DFT results

- InGaZnO4 (indium gallium zinc oxide) [P2/m, No. 10], Zn-on-Ga antisite, Ga and Zn ordered in rows, charge +1, spin 1, about Cs symmetry, nucleus: Zn with 4 O at 1.94 to 1.99 Å, 2.47 Å from the atom with the most spin, mean of 2 alike: DD-PBE0 on HSE06 geometries (remark: the isotropic part lacks core polarization) isotropic hyperfine coupling constant of ⁶⁷Zn -12.5 MHz, ⁶⁷Zn dipolar hyperfine coupling T (A∥ = a_iso + 2T) 1.45 MHz
- wurtzite ZnO [P63mc], Cu on Zn's site next to a vacancy of Zn, charge -2, spin 1/2, about Cs symmetry, nucleus: Zn with 4 O at 1.95 to 1.98 Å, 3.23 Å from the atom with the most spin, mean of 2 alike: HSE06 (remark: the isotropic part lacks core polarization) isotropic hyperfine coupling constant of ⁶⁷Zn -1.04 MHz, ⁶⁷Zn dipolar hyperfine coupling T (A∥ = a_iso + 2T) 0.08 MHz
- Si (elemental silicon), Zn–F defect pair (Zn_{Si}–F_{i}), charge +1, spin 1, about Cs symmetry, nucleus: Zn with 1 F at 2.09 Å and 3 Si at 2.42 to 2.44 Å, part of the defect, 2.44 Å from the atom with the most spin: DD-PBE0 on HSE06 geometries (remark: the ground state is unsure; not fully relaxed; sensitive to the k-mesh; the isotropic part lacks core polarization) isotropic hyperfine coupling constant of ⁶⁷Zn -24.4 MHz, ⁶⁷Zn dipolar hyperfine coupling T (A∥ = a_iso + 2T) -5.29 MHz